Calculated properties

Q: What does r2SCAN+rVV10 give for N on 1L 1T-SnS2 (one adsorbed atom) (remark: not checked against measurements; one such structure, met by chance)?
A: The adsorption energy of the atom from vacuum, after it has incorporated into or reconstructed the surface is -2.460 eV.